Relaxed structures from a DFT study of vanadium (V, which isn't a vacancy) on Ge's site in Ge (Fd-3m)

They can include metastable forms and reference structures, such as a clean host or a free molecule. Learned potentials proposed many of the starting structures, and made any amorphous part.

A periodic cell (Ge255V, charge -1, net moment 2 μB), relaxed in HSE06:
256
Lattice="-11.372 11.372 11.372 11.372 -11.372 11.372 11.372 11.372 -11.372" pbc="T T T"
Ge 9.94 12.783 -9.94
Ge 8.527 8.53 -8.527
Ge 11.351 11.364 -8.521
Ge 8.521 14.195 -8.521
Ge 7.107 7.107 -7.107
Ge 12.794 7.109 -7.108
Ge 9.955 9.938 -7.094
Ge 7.095 12.798 -7.095
Ge 8.528 5.685 -5.684
Ge 14.213 5.687 -5.687
Ge 5.684 8.528 -5.684
Ge 11.371 8.519 -5.676
Ge 8.528 11.371 -5.687
Ge 5.676 14.214 -5.676
Ge 7.106 4.265 -4.264
Ge 12.794 4.264 -4.264
Ge 4.263 7.106 -4.263
Ge 9.951 7.101 -4.258
Ge 7.108 9.951 -4.264
Ge 4.258 12.794 -4.258
Ge 8.526 2.842 -2.842
Ge 14.218 2.844 -2.842
Ge 5.68 5.682 -2.839
Ge 11.372 5.681 -2.838
Ge 2.839 8.524 -2.838
Ge 8.528 8.528 -2.842
Ge 5.684 11.371 -2.842
Ge 2.838 14.215 -2.838
Ge 7.103 1.422 -1.42
Ge 12.795 1.423 -1.419
Ge 18.491 1.422 -1.421
Ge 4.252 4.264 -1.421
Ge 9.948 4.262 -1.419
Ge 15.641 4.263 -1.42
Ge 1.421 7.096 -1.421
Ge 7.106 7.107 -1.422
Ge 12.794 7.107 -1.421
Ge 4.264 9.949 -1.422
Ge 9.951 9.951 -1.422
Ge 1.419 12.792 -1.419
Ge 7.108 12.794 -1.422
Ge 4.263 15.637 -1.42
Ge 1.42 18.484 -1.42
Ge 8.526 0.001 0
Ge 14.218 0.001 0.001
Ge 19.893 -0.008 0.021
V 0 2.843 -0.001
Ge 5.677 2.843 0
Ge 11.372 2.843 0
Ge 17.066 2.843 0
Ge 2.851 5.694 0.021
Ge 8.526 5.685 0.001
Ge 14.218 5.685 -0.001
Ge 0 8.521 0
Ge 5.696 8.539 0.001
Ge 11.372 8.529 0
Ge 2.842 11.369 0.001
Ge 8.533 11.376 0
Ge 0 14.215 0
Ge 5.686 14.215 0
Ge 2.842 17.061 0
Ge 0 19.91 0
Ge 1.421 -1.409 1.421
Ge 7.106 -1.421 1.422
Ge 12.794 -1.421 1.421
Ge 4.252 1.422 1.421
Ge 9.948 1.423 1.42
Ge 15.641 1.423 1.421
Ge 1.433 4.276 1.433
Ge 7.103 4.263 1.421
Ge 12.796 4.262 1.42
Ge -1.421 7.096 1.421
Ge 4.277 7.121 1.418
Ge 9.949 7.107 1.421
Ge 1.42 9.946 1.421
Ge 7.114 9.957 1.421
Ge -1.42 12.792 1.42
Ge 4.263 12.793 1.421
Ge 1.419 15.639 1.42
Ge -1.421 18.484 1.42
Ge 2.838 -2.837 2.839
Ge 8.528 -2.842 2.842
Ge 14.214 -2.844 2.844
Ge 5.68 0.004 2.839
Ge 11.372 0.004 2.839
Ge 17.059 -0.001 2.845
Ge 8.526 2.844 2.843
Ge 14.218 2.842 2.843
Ge 5.685 5.687 2.844
Ge 11.372 5.681 2.839
Ge -2.839 8.524 2.839
Ge 2.844 8.528 2.845
Ge 8.53 8.53 2.844
Ge 0 11.369 2.843
Ge 5.687 11.373 2.844
Ge -2.839 14.215 2.839
Ge 2.838 14.215 2.839
Ge -0.001 17.061 2.843
Ge 2.852 2.864 2.852
Ge 0.021 5.694 2.851
Ge 7.107 -4.265 4.264
Ge 12.794 -4.265 4.266
Ge 4.263 -1.42 4.263
Ge 9.95 -1.415 4.258
Ge 15.636 -1.421 4.265
Ge 1.421 1.422 4.253
Ge 7.106 1.421 4.264
Ge 12.794 1.422 4.264
Ge -1.421 4.264 4.253
Ge 4.278 4.26 4.278
Ge 9.949 4.263 4.264
Ge 15.638 4.265 4.265
Ge -4.263 7.106 4.263
Ge 1.417 7.121 4.278
Ge 7.108 7.107 4.265
Ge 12.793 7.101 4.258
Ge -1.423 9.949 4.265
Ge 4.264 9.951 4.265
Ge 9.949 9.951 4.266
Ge -4.258 12.794 4.258
Ge 1.42 12.793 4.264
Ge 7.107 12.793 4.266
Ge -1.421 15.638 4.264
Ge 4.257 15.636 4.258
Ge 8.527 -5.685 5.687
Ge 14.21 -5.69 5.692
Ge 5.684 -2.841 5.684
Ge 11.371 -2.833 5.677
Ge 2.839 0.004 5.681
Ge 8.528 0.001 5.685
Ge 14.214 -0.001 5.688
Ge 0 2.843 5.678
Ge 5.696 2.844 5.696
Ge 11.372 2.843 5.686
Ge -2.839 5.682 5.681
Ge 2.844 5.687 5.685
Ge 8.53 5.687 5.687
Ge 14.215 5.685 5.685
Ge -5.685 8.527 5.684
Ge 0.001 8.539 5.696
Ge 5.687 8.531 5.688
Ge 11.372 8.519 5.676
Ge -2.842 11.371 5.685
Ge 2.843 11.373 5.688
Ge 8.533 11.376 5.691
Ge -5.676 14.215 5.676
Ge -0.001 14.215 5.687
Ge 5.676 14.216 5.676
Ge 12.793 -7.108 7.119
Ge 4.264 -4.265 7.108
Ge 9.954 -4.251 7.094
Ge 1.422 -1.421 7.106
Ge 7.107 -1.421 7.108
Ge 12.794 -1.423 7.108
Ge -1.42 1.423 7.103
Ge 4.264 1.421 7.106
Ge 9.951 1.421 7.108
Ge -4.264 4.265 7.106
Ge 1.42 4.263 7.103
Ge 7.114 4.264 7.115
Ge 12.792 4.265 7.109
Ge -7.108 7.107 7.108
Ge -1.422 7.107 7.106
Ge 4.264 7.107 7.108
Ge 9.949 7.109 7.108
Ge 12.789 9.937 7.094
Ge -4.265 9.95 7.108
Ge 1.421 9.957 7.115
Ge 7.109 9.952 7.109
Ge -7.094 12.798 7.094
Ge -1.423 12.794 7.109
Ge 4.266 12.793 7.108
Ge 7.094 15.632 7.094
Ge 8.521 -8.508 8.521
Ge 5.687 -5.685 8.528
Ge 11.351 -5.678 8.521
Ge 2.842 -2.842 8.528
Ge 8.527 -2.844 8.528
Ge -0.001 0 8.526
Ge 5.685 0.001 8.528
Ge 11.371 -0.003 8.53
Ge -2.843 2.842 8.526
Ge 2.842 2.844 8.526
Ge 8.533 2.843 8.534
Ge -5.685 5.685 8.528
Ge 0.001 5.686 8.526
Ge 5.687 5.687 8.53
Ge 11.372 5.689 8.53
Ge -8.528 8.53 8.528
Ge -2.842 8.528 8.528
Ge 2.844 8.53 8.53
Ge 8.533 8.534 8.533
Ge -5.688 11.371 8.528
Ge -0.001 11.377 8.534
Ge 5.691 11.376 8.533
Ge -8.521 14.194 8.52
Ge 9.939 -7.096 9.94
Ge 1.419 1.424 9.948
Ge -1.42 4.262 9.948
Ge 4.263 4.264 9.95
Ge 1.42 7.107 9.95
Ge 7.107 7.109 9.95
Ge -9.939 12.782 9.938
Ge 7.094 -4.251 9.955
Ge 4.257 -1.414 9.951
Ge 9.951 -1.426 9.952
Ge 7.108 1.421 9.952
Ge 9.952 4.267 9.953
Ge -4.258 7.101 9.951
Ge -7.094 9.937 9.955
Ge -1.423 9.951 9.952
Ge 4.266 9.951 9.95
Ge 9.951 9.963 9.951
Ge 8.52 -5.677 11.351
Ge 5.676 -2.833 11.371
Ge 2.838 0.005 11.372
Ge 8.529 -0.003 11.372
Ge 0 2.843 11.372
Ge 5.686 2.843 11.372
Ge -2.839 5.681 11.372
Ge 2.838 5.681 11.372
Ge 8.529 5.689 11.373
Ge -5.676 8.519 11.371
Ge 0 8.529 11.372
Ge 5.676 8.519 11.373
Ge -8.521 11.364 11.351
Ge 7.119 -7.108 12.793
Ge 4.266 -4.265 12.794
Ge 1.42 -1.421 12.795
Ge 7.108 -1.423 12.795
Ge -1.42 1.423 12.795
Ge 4.263 1.422 12.795
Ge -4.264 4.264 12.794
Ge 1.419 4.262 12.796
Ge 7.108 4.266 12.793
Ge -7.108 7.109 12.794
Ge -1.421 7.107 12.794
Ge 4.258 7.101 12.793
Ge 7.094 9.938 12.789
Ge 5.691 -5.69 14.211
Ge 2.844 -2.844 14.214
Ge 0 0.001 14.218
Ge 5.687 -0.001 14.214
Ge -2.843 2.844 14.218
Ge 2.842 2.842 14.218
Ge -5.688 5.687 14.214
Ge -0.001 5.685 14.218
Ge 5.684 5.685 14.216
Ge 4.264 -1.421 15.636
Ge 1.42 1.422 15.641
Ge -1.421 4.263 15.641
Ge 4.264 4.265 15.638
Ge 2.844 -0.001 17.059
Ge 0 2.843 17.066
Ge -1.421 1.422 18.491
Ge 0.021 -0.009 19.892

A periodic cell (Ge255V, charge -1, net moment 2 μB), relaxed in r2SCAN:
256
Lattice="-11.352 11.352 11.352 11.352 -11.352 11.352 11.352 11.352 -11.352" pbc="T T T"
Ge 9.93 12.769 -9.93
Ge 8.512 8.516 -8.512
Ge 11.331 11.346 -8.508
Ge 8.508 14.169 -8.508
Ge 7.094 7.095 -7.095
Ge 12.771 7.097 -7.095
Ge 9.937 9.921 -7.083
Ge 7.082 12.776 -7.082
Ge 8.512 5.675 -5.675
Ge 14.188 5.677 -5.677
Ge 5.674 8.512 -5.674
Ge 11.35 8.505 -5.666
Ge 8.512 11.351 -5.678
Ge 5.666 14.189 -5.666
Ge 7.093 4.258 -4.257
Ge 12.771 4.256 -4.256
Ge 4.255 7.093 -4.255
Ge 9.932 7.089 -4.25
Ge 7.095 9.933 -4.257
Ge 4.25 12.771 -4.25
Ge 8.51 2.837 -2.837
Ge 14.192 2.839 -2.837
Ge 5.67 5.672 -2.834
Ge 11.351 5.672 -2.833
Ge 2.833 8.509 -2.834
Ge 8.513 8.513 -2.837
Ge 5.674 11.351 -2.837
Ge 2.833 14.19 -2.833
Ge 7.089 1.42 -1.418
Ge 12.772 1.421 -1.417
Ge 18.458 1.419 -1.418
Ge 4.245 4.257 -1.419
Ge 9.931 4.255 -1.417
Ge 15.613 4.256 -1.418
Ge 1.418 7.083 -1.418
Ge 7.093 7.095 -1.419
Ge 12.771 7.094 -1.418
Ge 4.256 9.931 -1.419
Ge 9.933 9.934 -1.42
Ge 1.416 12.769 -1.416
Ge 7.095 12.772 -1.42
Ge 4.256 15.61 -1.418
Ge 1.417 18.452 -1.418
Ge 8.511 0.001 0
Ge 14.192 0.001 0.001
Ge 19.86 -0.006 0.021
V 0 2.838 -0.001
Ge 5.667 2.838 0
Ge 11.351 2.838 0.001
Ge 17.036 2.838 0
Ge 2.843 5.682 0.021
Ge 8.511 5.675 0.001
Ge 14.192 5.675 0
Ge 0 8.506 0
Ge 5.685 8.523 0.001
Ge 11.351 8.514 0
Ge 2.836 11.349 0.001
Ge 8.517 11.356 0
Ge -0.001 14.19 0.001
Ge 5.675 14.19 0
Ge 2.836 17.031 -0.001
Ge -0.001 19.875 0
Ge 1.418 -1.407 1.419
Ge 7.093 -1.419 1.42
Ge 12.771 -1.418 1.419
Ge 4.245 1.419 1.419
Ge 9.931 1.421 1.418
Ge 15.614 1.42 1.418
Ge 1.421 4.26 1.422
Ge 7.09 4.256 1.418
Ge 12.772 4.255 1.418
Ge -1.419 7.083 1.419
Ge 4.269 7.107 1.415
Ge 9.932 7.094 1.418
Ge 1.417 9.928 1.419
Ge 7.101 9.939 1.419
Ge -1.418 12.769 1.418
Ge 4.255 12.77 1.419
Ge 1.416 15.611 1.417
Ge -1.419 18.452 1.418
Ge 2.833 -2.833 2.834
Ge 8.513 -2.837 2.837
Ge 14.188 -2.839 2.839
Ge 5.67 0.004 2.834
Ge 11.352 0.004 2.834
Ge 17.029 -0.001 2.84
Ge 8.511 2.839 2.838
Ge 14.192 2.837 2.838
Ge 2.843 2.859 2.844
Ge 0.02 5.682 2.844
Ge 5.674 5.677 2.84
Ge 11.351 5.672 2.834
Ge -2.835 8.509 2.834
Ge 2.839 8.512 2.84
Ge 8.514 8.515 2.839
Ge 0 11.349 2.838
Ge 5.676 11.353 2.839
Ge -2.835 14.19 2.834
Ge 2.833 14.19 2.834
Ge -0.002 17.031 2.838
Ge 1.418 1.42 4.245
Ge -1.419 4.257 4.245
Ge 7.094 -4.257 4.257
Ge 12.771 -4.257 4.259
Ge 4.255 -1.417 4.255
Ge 9.932 -1.413 4.251
Ge 15.608 -1.419 4.257
Ge 7.093 1.418 4.257
Ge 12.771 1.42 4.257
Ge 4.269 4.253 4.269
Ge 9.932 4.256 4.257
Ge 15.61 4.258 4.257
Ge -4.256 7.093 4.256
Ge 1.414 7.107 4.27
Ge 7.095 7.095 4.257
Ge 12.77 7.088 4.251
Ge -1.42 9.931 4.257
Ge 4.256 9.933 4.257
Ge 9.932 9.933 4.259
Ge -4.251 12.771 4.251
Ge 1.417 12.77 4.257
Ge 7.094 12.77 4.259
Ge -1.419 15.61 4.257
Ge 4.25 15.609 4.251
Ge 8.512 -5.675 5.678
Ge 14.185 -5.68 5.681
Ge 5.674 -2.836 5.674
Ge 11.351 -2.829 5.667
Ge 2.833 0.004 5.671
Ge 8.513 0.001 5.675
Ge 14.188 -0.001 5.678
Ge 0 2.838 5.667
Ge 5.685 2.839 5.685
Ge 11.351 2.838 5.676
Ge -2.834 5.672 5.671
Ge 2.839 5.677 5.675
Ge 8.514 5.677 5.677
Ge 14.19 5.675 5.675
Ge -5.675 8.512 5.674
Ge 0 8.524 5.686
Ge 5.677 8.516 5.678
Ge 11.352 8.505 5.667
Ge -2.838 11.351 5.675
Ge 2.838 11.353 5.678
Ge 8.517 11.356 5.681
Ge -5.668 14.189 5.667
Ge -0.001 14.19 5.677
Ge 5.666 14.191 5.667
Ge 12.77 -7.095 7.106
Ge 4.256 -4.257 7.095
Ge 9.936 -4.245 7.083
Ge 1.419 -1.419 7.093
Ge 7.094 -1.419 7.095
Ge 12.771 -1.421 7.096
Ge -1.418 1.42 7.09
Ge 4.256 1.418 7.094
Ge 9.933 1.418 7.096
Ge -4.257 4.258 7.094
Ge 1.417 4.256 7.09
Ge 7.101 4.257 7.102
Ge 12.77 4.258 7.096
Ge -7.096 7.095 7.095
Ge -1.42 7.095 7.094
Ge 4.256 7.095 7.096
Ge 9.932 7.096 7.095
Ge -4.257 9.933 7.095
Ge 1.418 9.939 7.102
Ge 7.096 9.935 7.097
Ge 12.766 9.921 7.083
Ge -7.084 12.775 7.083
Ge -1.421 12.772 7.096
Ge 4.258 12.77 7.096
Ge 7.082 15.605 7.083
Ge 8.507 -8.493 8.508
Ge 5.677 -5.674 8.513
Ge 11.331 -5.67 8.508
Ge 2.836 -2.837 8.513
Ge 8.512 -2.839 8.513
Ge -0.001 0.001 8.511
Ge 5.674 0.001 8.513
Ge 11.351 -0.003 8.515
Ge -2.838 2.837 8.511
Ge 2.837 2.839 8.511
Ge 8.517 2.838 8.519
Ge -5.676 5.675 8.513
Ge 0 5.675 8.511
Ge 5.676 5.677 8.516
Ge 11.352 5.679 8.515
Ge -8.513 8.515 8.513
Ge -2.838 8.513 8.514
Ge 2.838 8.515 8.516
Ge 8.517 8.519 8.518
Ge -5.678 11.351 8.513
Ge -0.001 11.356 8.519
Ge 5.681 11.356 8.519
Ge -8.509 14.17 8.508
Ge 9.93 -7.092 9.93
Ge 7.082 -4.245 9.937
Ge 4.25 -1.413 9.933
Ge 9.933 -1.424 9.934
Ge 1.416 1.421 9.931
Ge 7.095 1.418 9.934
Ge -1.418 4.255 9.931
Ge 4.256 4.256 9.932
Ge 9.934 4.259 9.935
Ge -4.251 7.089 9.933
Ge 1.417 7.094 9.932
Ge 7.095 7.097 9.933
Ge -7.083 9.921 9.937
Ge -1.42 9.934 9.934
Ge 4.258 9.933 9.933
Ge 9.933 9.945 9.933
Ge -9.93 12.768 9.93
Ge 8.508 -5.67 11.331
Ge -8.508 11.346 11.331
Ge 5.666 -2.829 11.351
Ge 2.833 0.004 11.352
Ge 8.514 -0.003 11.352
Ge -0.001 2.838 11.352
Ge 5.675 2.838 11.352
Ge -2.835 5.672 11.352
Ge 2.833 5.672 11.352
Ge 8.514 5.679 11.353
Ge -5.667 8.505 11.351
Ge -0.001 8.514 11.352
Ge 5.666 8.505 11.353
Ge 7.106 -7.095 12.771
Ge 4.258 -4.257 12.772
Ge 1.417 -1.418 12.772
Ge 7.094 -1.42 12.772
Ge -1.418 1.421 12.773
Ge 4.255 1.42 12.772
Ge -4.257 4.256 12.772
Ge 1.416 4.255 12.773
Ge 7.095 4.258 12.77
Ge -7.096 7.097 12.772
Ge -1.419 7.094 12.772
Ge 4.25 7.089 12.771
Ge 7.082 9.921 12.767
Ge 5.681 -5.68 14.186
Ge 2.838 -2.839 14.189
Ge 0 0 14.193
Ge 5.676 -0.001 14.189
Ge -2.838 2.839 14.193
Ge 2.836 2.837 14.193
Ge -5.678 5.677 14.189
Ge -0.001 5.675 14.193
Ge 5.674 5.675 14.191
Ge 4.256 -1.419 15.609
Ge 1.417 1.42 15.614
Ge -1.419 4.256 15.614
Ge 4.256 4.258 15.611
Ge 2.839 -0.001 17.029
Ge -0.001 2.838 17.037
Ge -1.419 1.419 18.459
Ge 0.02 -0.006 19.86
